ZnBe3Se4 in P-43m / r2SCAN / a-axis lattice thermal conductivity at room temperature (r2SCAN, phonon BTE) 28.81 W m-1 K-1 / phonon thermal conductivity along b at room temperature from r²SCAN Boltzmann transport calculations 28.81 W m-1 K-1 / lattice thermal conductivity along [001] at room temperature obtained by solving the BTE with r2SCAN force constants 28.81 W m-1 K-1 / phonon MFP at 50% of cumulative κL at room temperature from the Boltzmann transport equation with r2SCAN 166.9 nm / direction-averaged phonon thermal conductivity of the isotopically pure crystal at room temperature from the Boltzmann transport equation with r2SCAN 33.06 W m-1 K-1 / τ_4ph⁻¹/τ_tot⁻¹ for heat-carrying modes (r2SCAN-BTE, T = 300 K) 6.1 %
Ca3PbS4 in R-3m / r²SCAN+rVV10 / magnetic moment 0.0 μB/atom
cubic Ca3Ga3Sn2O12 in Ia-3d, cubic / r2SCAN / cell volume per atom 12 Å³ per atom
orthorhombic Na2Sr3Pd in Cmmm, orthorhombic / r2SCAN / cell volume per atom 42 Å³ per atom
monoclinic Na3AgSn2O6 in C2/m, monoclinic / r²SCANh, of the electrons alone, at long wavelengths / birefringence Δn 0.071 / refractive index 1.892
(10-10) C40 NbSi2 surface in P6222, hexagonal / r2SCAN / surface energy σ 2.3 J m⁻²
hexagonal Hf2CdN in P63/mmc, hexagonal / the Boltzmann equation for a metal (r²SCAN, scaled by Ziman's formula, with PBEsol's spin-orbit correction) / phonon-limited resistivity at 77 K from the Ziman formula (r2SCAN, including any spin-orbit correction) 4.11 μΩ cm
hexagonal NiPdGe in P-62m, hexagonal, spin-orbit: if heavy / anisotropic Eliashberg theory in r²SCAN / anisotropic Eliashberg Tc (r2SCAN, with any spin-orbit correction) 0.0 K
La2PI2 in P-3m1 / r²SCAN+rVV10, harmonic / lowest r2SCAN vibrational frequency among modes that double the unit cell (negative for an imaginary mode) 13 1/cm / maximum Γ-point phonon frequency ω_max (r²SCAN, no non-analytic term correction) 268 1/cm / r2SCAN frequency of the lowest optical mode at Γ (negative values denote imaginary frequencies) 56 1/cm / ⟨ωph⟩ (r2SCAN) 123 1/cm / ZPVE (r²SCAN) 22.8 meV atom⁻¹ / high-to-low edge ratio of the lowest-lying vibrational band gap at the r2SCAN level (1 if no gap opens) 1.35
Nb2GaC MAX phase / r2SCAN / ΔEf -0.6 eV per atom
L12 Fe3Ga / r2SCAN / bulk modulus 175 GPa
B2O3-II, temperature: 300, grain: 1 / HSE06 / BTE-predicted c-direction phonon thermal conductivity κph at room temperature in HSE06 128.07 W m-1 K-1; vs expt.: B2O3 (amorphous): thermal conductivity 0.58 W/(m K) (300 K)
SrHfGeO5 in C2/c / PBE0 / calculated min. direct gap 6.22 eV / calculated E_gap with SO coupling 6.21 eV / theoretical density 6.18 g/cc / formation energy with respect to competing phases -17 meV atom⁻¹
monoclinic SrMo5O8 in P21/c, monoclinic / r2SCAN / phonon MFP at 50% of cumulative κL at room temperature from the Boltzmann transport equation with r2SCAN 102.4 nm / direction-averaged phonon thermal conductivity of the isotopically pure crystal at room temperature from the Boltzmann transport equation with r2SCAN 8.85 W m-1 K-1 / τ_4ph⁻¹/τ_tot⁻¹ for heat-carrying modes (r2SCAN-BTE, T = 300 K) 3.6 %
tetragonal Ga4SiSb2Te in I-42m, tetragonal / perturbation theory (r²SCAN) / ε∞ (AMSET input) 13.5
FeGa2Se4 in P-42m / Boltzmann equation in the hybrid HSE06 / off-diagonal share of the lattice thermal conductivity at room temperature in an HSE06 BTE calculation 0.61 % / avg. phonon linewidth/frequency (300 K, BTE, HSE06) 0.61 %
AlMoO3 in P21/m, (001) surface / r²SCAN+U / surface energy σ 0.6 J m⁻²
rhombohedral Mn3WO6 in R-3, rhombohedral / r²SCAN+U / MFP above which phonons contribute half of κL at room temperature from the Boltzmann transport equation with r²SCAN+U 14.8 nm / four-phonon contribution to the total scattering rate of heat-carrying phonons at room temperature (BTE, r2SCAN+U) 12.2 % / κL/κL,bulk for 50 nm grains at room temperature (r2SCAN+U) 79.7 %
orthorhombic V5Cr in Cmmm, orthorhombic / r²SCAN, with independent particles / k_film(365 nm) 3.79 / n (film, λ = 365 nm) 3.83
hexagonal YGaO3 in P63cm, hexagonal / PBE0 / Eg^PBE0 5.47 eV
Zn2PbSiP4 in I-4 / HSE06 / maximum directional lattice thermal conductivity κ_lat at room temperature (BTE with HSE06 force constants) 19.66 W m-1 K-1
In2Bi in P63/mmc / r²SCAN+rVV10 / width of the hyperbolic energy window 0.00 eV / chroma C* 2 / L* 90 / redness (a*) 0.00 / CIE 1976 colour parameter b* -2 / lowest of the three principal plasma energies 6.36 eV
hexagonal W2GaC in P63/mmc, hexagonal / r2SCAN / magnetic moment 0.0 μB/atom
PdSeO4 in C2/c / r2SCAN / ΔEf -0.6 eV per atom